DFT results

| Formula | Symmetry | System | Functional | Remark | Result |
|---|---|---|---|---|---|
| monoclinic HfO2 | P21/c | Si on Hf's site next to interstitial N, charge +2, spin 1/2, about C1 symmetry, nucleus: Si with 4 O at 1.64 to 1.85 Å and 1 N at 1.78 Å, part of the defect, 1.78 Å from the atom with the most spin | DD-PBE0 on HSE06 geometries | - | spin-up minus spin-down electron count in the atom's Voronoi cell 0.006 electrons |
| aluminium nitride | - | Sc_Al-Ca_Al, charge -1, atom: Sc with 5 N at 2.00 to 2.89 Å, part of the defect | DFT-r2SCAN | - | ground-state partial charge on scandium from Bader analysis 1.82 e |
| CH3 adsorbed on Si-terminated C54-TiSi2(111) precovered with 10.3 CH3 per nm² | - | 1.36 nm² surface supercell | rev-vdW-DF2 | the surface itself rearranges; the layer rearranges into a lower form than its reference; the layer has a lower arrangement that the search missed; may include a further rebuilding of the surface | Bader charge on the adsorbate (net) -0.70 e; change in work function due to adsorption -0.03 eV; wavenumber of the stiffest harmonic adsorbate mode 3084 cm^-1 |
| hydroxylated α-quartz SiO2(0001) (9.7 geminal silanols/nm²) | - | ordered monolayer of the aminosilane C11H19NSi (O-H* + R-SiMe2(NMe2) → O-SiMe2R* + HNMe2, R = benzyl), coverage 3.25 molecules nm⁻², 2 per surface cell | optB88-vdW on rev-vdW-DF2 geometries | not checked against measurements | monolayer formation energy per molecule from the uncoated substrate and the vapor (negative values favorable) -0.70 eV |